Simulation summary

1. an extra Ta atom in fluorosilicate glass (SiOF) with 7% F, charge +1, mean over cells: DFT (r2SCAN) (remark: the glass is a bond-switching model) Bader charge of Ta at the start of migration 2.50 e, M_tot at the migration IS 0.0 μB, nearest-neighbour distance of Ta in the initial state of migration 1.85 Å, host strain energy at the start of the migration path 15.21 eV
2. the reaction Al(CH3)2Cl* + CuCl* → Al(CH3)2Cl2* + Cu* on Al/Cu-terminated θ-CuAl2(101): r2SCAN+rVV10//rev-vdW-DF2 (remark: the same calculation in rev-vdW-DF2 missed its lab check; the surface itself rearranges; the path's real top is probably higher; only an estimate, as no saddle converged) activation energy Ea (reference: reactants adsorbed separately) 0.55 eV
3. amorphous InGaZnO_x (In/Ga/Zn molar ratio 4/1/1), In atom (bonded to 5 O; 2.84 Å from the defect) at an O vacancy (charge 0; the missing O was bonded to 4 In; nearest metals In at 1.8 Å, In at 2.1 Å, In at 2.2 Å, In at 2.8 Å and In at 3.5 Å): DFT (r2SCAN) (remark: not checked against measurements; a learned potential made the glass; includes a lasting rearrangement of the glass; with the core hole its sign may differ) In 1s XPS binding energy shift (initial-state approximation) referenced to the mean of all In sites in the defect-free film 0.05 eV, In 1s binding energy shift in the initial-state approximation, relative to the same atom without the defect 0.26 eV
4. bare Al(111), surface Al atom (bonded to 6 Al, and to Cl of the adsorbate; 0.4 Å above the adsorbate-free surface's top heavy atom) beside reacted SiHCl3 (split into Cl2HSi (on Al) and Cl (on Al)), coverage 0.91 per nm²: RPBE ΔSCF on r2SCAN+rVV10 geometries (remark: its lab check passed, but had no case like this; other products may be lower) Al 2p3/2 core-level binding energy (CLBE, Fermi-level reference, aligned to one measured peak) 73.04 eV, ΔBE(Al 2p3/2) vs. the substrate peak 0.40 eV
5. amorphous In-Ga-Zn oxide (In:Ga:Zn = 1:3:6), O atom (neighbours Ga at 1.94 Å (which has 4 O), Zn at 2.00 Å (4 O), Zn at 2.05 Å (3 O), Zn at 2.10 Å (3 O); 2.64 Å from the defect) at interstitial H (charge -1; as H on metal; nearest metals Zn at 1.6 Å, Zn at 1.7 Å, Zn at 2.9 Å, Zn at 3.1 Å and Zn at 3.2 Å): DFT (r2SCAN) (remark: not checked against measurements; a learned potential made the glass; usually not the lowest form at this charge; includes a lasting rearrangement of the glass; without the cell's charged background, about 0.2 eV higher per unit of positive charge; with the core hole its sign may differ) O 1s XPS binding energy shift (initial-state approximation) referenced to the mean of all O sites in the defect-free film 0.23 eV, O 1s binding energy shift in the initial-state approximation, relative to the same atom without the defect 0.39 eV
6. one nickel atom incorporated substitutionally on the tantalum sublattice 0.6 Å beneath the epsilon-TaN(10-11) surface terminated by nitrogen: rev-vdW-DF2 (remark: this method missed its lab check on pure metals) substitutional incorporation energy of Ni from its ferromagnetic elemental solid, with the displaced Ta placed in solid Ta 1.26 eV, ΔE_seg (this site minus the equivalent site at 3.7 Å depth) -2.97 eV
7. amorphous InGaZnO4 quenched at 3 K/ps, O atom (neighbours Ga at 1.81 Å (which has 4 O), In at 2.13 Å (6 O), In at 2.20 Å (5 O), In at 2.63 Å (5 O); 2.5 Å from the defect) at an O vacancy (charge 0; the missing O was bonded to 2 In and 1 Ga; nearest metals Ga at 1.5 Å, In at 1.8 Å, In at 2.4 Å, Zn at 3.2 Å and Zn at 3.2 Å), smeared by 1 eV, energy axis anchored to the peak position measured for ZnO: r2SCAN with a full core hole (remark: such values missed their lab check; a learned potential made the glass) photon energy at which the O K-edge absorption cross section first reaches 0.25 Mb 531.83 eV, O K-edge XAS intensity-weighted average energy (IWAE, 528–548 eV) 538.66 eV, location of the 1st of 3 maxima in the O K-edge absorption cross-section 533.4 eV, O K-edge XAS peak position (peak 2 of 3) 535.1 eV, energy of the 3rd of 3 absorption maxima at the oxygen K edge 538.9 eV
8. the aqueous cleavage of the Si-O bond of Si(CH3)2(OH)-OSi(OH)3 (a cluster model of a low-k organosilicate) by HF with H3O⁺, 3 further explicit waters, etchant at 1 mol/L, its parts already together, direct path with no adduct: r2SCAN-D4/SMD//B3LYP-D4 (remark: this method missed its lab check) relative Gibbs energy of the pre-reactive complex (25 °C, separated reactants as zero) 6.1 kJ mol⁻¹, Gibbs energy ΔG of the post-reactive complex relative to the reactants at infinite separation (25 °C) 2.6 kJ mol⁻¹
9. a free-standing (211) film of 5 cation layers cut from antipolar orthorhombic (Pbca) Hf0.5Zr0.5O2, indexed on a 10.0 × 5.2 × 5.1 Å cell, Hf and Zr in alternate planes, at +3% biaxial strain, bare: r2SCAN+rVV10 (remark: not checked against measurements; it may have no barrier to the lower form; only metastable) mean cation–O bond length for 2-coordinate O on the lower-vacuum-level side 2.00 Å, average Bader charge of 2-fold cation-coordinated oxygen at the lower-vacuum-level surface -1.27 e, mean cation–O bond length for 3-coordinate O on the lower-vacuum-level side 2.17 Å, average Bader charge of 3-fold cation-coordinated oxygen at the lower-vacuum-level surface -1.34 e, mean cation–O bond length for 4-coordinate O on the lower-vacuum-level side 2.22 Å, average Bader charge of 4-fold cation-coordinated oxygen at the lower-vacuum-level surface -1.36 e
10. wurtzite GaN (P63mc), Ge on Ga's site next to a vacancy of Ga, net spin 3 μB at charge +1 and 2 μB at charge 0: HSE06 + one-dimensional multiphonon theory (remark: the spin is unsure; from an extrapolated curve; such values missed their lab check badly, and real capture can be far faster) direct multiphonon-emission cross section for valence-band hole capture at 300 K, q = 0 1.2e-15 cm², direct multiphonon-emission cross section for valence-band hole capture at 150 K, q = 0 1.1e-15 cm², direct multiphonon-emission cross section for valence-band hole capture at 450 K, q = 0 1.3e-15 cm², Cp (300 K, direct multiphonon capture, defect charge q = 0 before capture) 1.2e-08 cm³/s, Ea of the hole-capture cross-section σp(T) around 300 K (initial charge state q = 0) 0.01 eV
11. monoclinic (P21/c) HfO2 with S on 3.12% of the anion sites, unstrained Hf32O62S2 supercell: HSE06 on r2SCAN+rVV10 geometries (remark: not checked against measurements) calculated energy gap (counting any defect levels) 4.13 eV
12. clean α-Al2O3(0001) surface, band of the Al-O stretch of O bonded to two Al and Hf (mixed with the Al-O stretch of O bonded to three Al and Hf; one mode per cell) at the reacting site before the step HfCl3* → HfCl2* + Cl* (earlier: HfCl4 dissociates at its bond to Cl), 1.4 nm² supercell: DFT-PBEsol (remark: such values missed their lab check in r2SCAN+rVV10; other bonds also changed, which the equation doesn't show; less sure, as it couples to atoms that were held) band position (harmonic approximation) 723 cm-1
13. α-cristobalite SiO2(101) with 4.9 single silanols per nm², C atom (in C5HCuF6O2; bonded to 3 F and C; one of 2 alike) of the adsorbed product of the step O-H* + Cu(hfac)2 → O-Cu(hfac)* + Hhfac, coverage 0.61 per nm²: HSE06 ΔSCF on r2SCAN+rVV10 geometries (remark: not checked against measurements; the product may have lower forms) C 1s BE shift from C with 4 bonded H neighbors in CH4 vapor 8.03 eV
14. bare RuAl(110), ordered monolayer of the phosphonic acid C12H27O3P (R-PO(OH)2 → RPO3H* + ½ H2, R = dodecyl), 3.99 molecules per nm², 1 per cell: rev-vdW-DF2 (remark: r2SCAN+rVV10's magnetism here may be an artefact) count of tail torsion angles in the gauche state 0 per cell, ⟨N_bonds⟩ (molecule–surface) 2 per molecule, mean molecule–substrate oxygen–aluminum bond distance 1.90 Å
15. a rearranged form of hydroxylated tetragonal SrTiO3(001), SrO-ended, with OH that bridge two Sr and lattice OH, after replacing 6.6 OH per nm² by Br, 1.21 nm² cell: r2SCAN+rVV10 (remark: a rebuilt layer, which a real surface needn't reach; from a provisional projection) initial-state average ICOHP of the back bonds to O left unbroken, for surface Sr that gains 3 added Br neighbors -0.69 eV, mean ICOHP of remaining strontium–oxygen back bonds after the modification at surface Sr attached to 3 added Br -0.72 eV
16. plasma-free ALD of ruthenium on (10-11)-oriented ruthenium (first pulse Ru(C6H6)(chd), second pulse O3), doses: 10 Pa for 2 s then 100 Pa for 10 s, with 5 s purges, chd: 1,3-cyclohexadiene: a mean-field microkinetic model on r2SCAN+rVV10//rev-vdW-DF2 (worse than guessing on published processes) (remark: this model missed its lab check; the model has no sink for the precursor's carbon, so any that stays limits growth; saturation is unsure, as dense layers rebuild the surface; self-limited growth) net Ru gain per ALD cycle at a substrate temperature of 400 °C 3.1 atoms/nm²
17. zinc-blende-type Al0.67Sc0.33N alloyed with Zn and Hf at cation fractions of 2.08% and 2.08%, respectively, unstressed, disorder represented by a single Al30Sc16HfZnN48 quasirandom cell: DFT (LDA) (remark: the same calculation in HSE06 missed its lab check) calculated energy gap (counting any defect levels) 2.37 eV
18. h-boron nitride (P63/mmc), H-B pair (H_i–B_N), at the measured lattice, charge -1, atom: N with 3 B at 1.42 to 1.46 Å, 2.6 Å from the defect: r2SCAN ΔSCF (remark: such values missed their lab check) N 1s core-level shift relative to the perfect crystal -1.37 eV, N 1s initial-state CLS vs. defect-free bulk -1.30 eV, final-state contribution to the N 1s core-level shift relative to the perfect crystal -0.07 eV
19. clean (001) face of HfO2 in the monoclinic phase, intact adsorbed GaEt3, surface coverage 0.95 nm⁻²: r2SCAN on r2SCAN+rVV10 geometries (remark: the surface is metastable, as it has a lower form) adsorbate-induced VL shift vs. the surface before adsorption -0.42 eV
20. oxygen vacancy near the a-HfO2/a-Al2O3 interface, within a-HfO2, 4.1 Å beyond interface 1, first shell of 3 Hf: DFT (r2SCAN) (remark: one site in one model; not converged with the cell's size; a lower structure may be missing; the same calculation in HSE06 missed its lab check) effective Hubbard correlation energy U of the defect at charge +1 0.26 eV
21. breaking of the Si–O bond by aqueous H3PO4 in a Si(NH2)(OH)2-OSiH3 cluster representing silicon oxynitride, 3 added explicit waters, c(etchant) = 1 mol/L, associative path instead of the lowest path located: ωB97M-V/SMD//B3LYP-D4 (remark: this method missed its lab check; rough, as a constrained structure stands in for a saddle) Gibbs energy of activation at 25 °C taken as the largest increase from the reactants or any preceding minimum 70.9 kJ mol⁻¹
22. gaseous SeCl(NiPr2), name: chloro(diisopropylamido)selenium: binary-encounter-Bethe (BEB) theory on G0W0 levels//ωB97X-D3(BJ) (remark: not checked against measurements) total electron-impact ionization cross section at 70 eV 27.8 Å², total electron-impact ionization cross section at 100 eV 26.7 Å², total electron-impact ionization cross section at 200 eV 20.7 Å², total electron-impact ionization cross section at 500 eV 11.9 Å², total electron-impact ionization cross section at 1000 eV 7.18 Å²
23. the reaction CH2* + O* → CH* + OH* on Rh(100): optB88-vdW//rev-vdW-DF2 (remark: not checked against measurements) energy of reaction with all species adsorbed separately -0.82 eV
24. Cu2O (Pn-3m), Cl on O's site next to interstitial H, charge 0: DFT (r2SCAN) average net Bader charge of 2 copper atoms at a distance of 3.5 Å from the defect centre 0.59 e, Q_O (Bader, single atom at r = 3.8 Å from the defect centre) -1.10 e, Q_Cu (Bader, single atom at r = 4.1 Å from the defect centre) 0.54 e, average net Bader charge of 2 copper atoms at a distance of 4.3 Å from the defect centre 0.55 e, average net Bader charge of 2 copper atoms at a distance of 4.4 Å from the defect centre 0.56 e, Q_O (Bader, single atom at r = 4.7 Å from the defect centre) -1.09 e